{"formula": "tetragonal Lu2 O2 Sc1", "sg": "I4/mmm", "xc": "DFT (r2SCAN)", "elastic constant C33 [GPa]": 92.07, "elastic constant C44 [GPa]": 18.15, "Poisson's ratio (Hill average)": 0.272, "longitudinal speed of sound in a polycrystal [km/s]": 3.952, "transverse speed of sound in a polycrystal [km/s]": 2.211, "elastic Debye temperature [K]": 262.4}
{"formula": "rhombohedral Cd1 O6 Si2 Sn1", "sg": "R-3", "xc": "r2SCAN+rVV10", "density [g/cm³]": 5.227, "mean distance to the nearest neighbour [Å]": 1.855, "lattice constant a [Å]": 4.800, "lattice constant c [Å]": 36.61, "mean distance from the Cd site to its 3 nearest neighbours [Å]": 2.102}
{"formula": "Bi1 Cr1 S4", "case": "isolated sheet", "xc": "DFT (PBEsol)", "work function [eV]": 6.18}
{"formula": "orthorhombic C1 N3 Si4", "sg": "Cmmm", "xc": "WC", "density of states within about 0.2 eV of the Fermi level [states/eV per atom]": 0.243}